Calculated properties

[r2SCAN+rVV10] RbGdS2 (space group R-3m): electron mass (in the ab plane) = 0.59 m_e, electron mass (along c) = 0.74 m_e
[r2SCAN] ScAsTe (space group Pnma): electron mass (along a) = 0.40 m_e, electron mass (along b) = 0.40 m_e, electron mass (along c) = 0.42 m_e
[r2SCAN+U] Na2MgNiF6 (space group P21/c): electron mass (along b) = 12 m_e, electron mass (along a) = 22 m_e
[r2SCAN+rVV10] LiBaBiSe3 (space group P2_1/m): electron mass (along b) = 0.15 m_e, electron mass (along a) = 0.45 m_e, electron mass (normal to the ab plane) = 25 m_e